crystal; case; method; remark; log10 k_fwd (k_fwd in s⁻¹, adsorbed reactant) at 250 °C
amorphous Si3N4 with 4.3 NH2 and 4.3 NH per nm², carrying the product of Mo(CO)6 → Mo(CO)5* + CO; reaction Mo(CO)5* + H2 → Mo(CO)4(H2)* + CO, 1.16 nm² cell, gas at 10 Pa; transition-state theory on HSE06-D3(BJ)//r2SCAN+rVV10; "not checked against measurements; its edge-sharing tetrahedra may be unusually reactive; one patch of a glass that a learned potential made; the ligand could probably leave far faster unaided; the slab has a lower form"; 0.7